## hexagonal WP (P-6m2, no. 187)
r²SCAN results
electronic density of states near the Fermi level (within about 0.2 eV): 0.367 states/eV per atom
⟨vF⟩: 6.937 10⁵ m/s

## orthorhombic Ga2InAs3 (C222, no. 21)
GGA-PBEsol results
mean atomic volume: 24 Å³/atom

## rhombohedral ordered Cd0.5Zn0.5Te (R3m, no. 160)
bond-order (force field) results
mean atomic volume: 31 Å³/atom

## monoclinic ordered CdSe0.75Te0.25 (Cm, no. 8), +2.25% shear, axes [010] and [100]
SCAN results
directional harmonic mean hole mass ⟨1/mh*⟩⁻¹: 0.207 m_e